Computed values

crystal & space group & method & result \\
\hline
Ba$_3$SiO$_8$PH & C2 & r²SCAN+SOC & VB spin splitting 0.00 meV; magnitude of the conduction-band spin splitting 0.00 meV \\
In$_2$Mg$_3$S$_6$ & R3 & r²SCAN+rVV10 & electron effective mass m* 0.29 m_e \\
NbWZn4 & F-43m & DFT (r2SCAN) & Nb 4d orbital occupancy per atom 4.8; E$_F$-referenced center of mass of the occupied Nb 4d partial DOS -2.03 eV; W 5d orbital occupancy per atom 5.5; E$_F$-referenced center of mass of the occupied W 5d partial DOS -1.81 eV; Zn 3d orbital occupancy per atom 9.9; E$_F$-referenced center of mass of the occupied Zn 3d partial DOS -7.64 eV \\
C$_6$H$_{10}$N$_3$O$_6$PZn & P$\bar{1}$ & r²SCAN+rVV10 & d$_{NN}$(N–H) 1.02 Å; d$_{NN}$(O–H) 1.03 Å; d$_{NN}$(C–H) 1.08 Å; d$_{NN}$(C–O) 1.25 Å; d$_{NN}$(C–N) 1.33 Å; NN C–C separation 1.37 Å \\